DFT results

Crystal & Space group & Method & Result \\
\hline
RbNaCoO3 & C2/c & r²SCAN+U & electron mass (along c) 1.1 m_e; electron mass (normal to the bc plane) 2.0 m_e \\
Ca$_2$YMoO$_6$ & P2$_1$/c & r²SCAN+U & electron mass (along b) 0.81 m_e; electron mass (along a) 0.99 m_e; electron mass (normal to the ab plane) 4.9 m_e \\
Cs$_2$MnI$_2$Cl$_2$ & C2/m & r²SCAN+U+rVV10 & electron mass (along b) 0.79 m_e; electron mass (at 2° from c) 4.2 m_e; electron mass (at 2° from the normal to the bc plane) 6.8 m_e \\
NpNBr & R-3m & r²SCAN+rVV10 & electron mass (in the ab plane) 0.82 m_e \\